## orthorhombic (Pca2_1) Hf0.5Zr0.5O2(001) ferroelectric capacitor with Mo(110) electrodes at zero bias, 8 cation planes thick, ordered alloy, bcc Mo strained to fit the film, abrupt single-domain model, polarization counted from cubic fluorite, with 1/2 O removed for each outermost cation at its top interface, polarized toward the top interface
PBEsol on r2SCAN+rVV10 geometries results
remark: not checked against measurements
out-of-plane electric field in the film (negative if it opposes the polarization): -2.5 MV/cm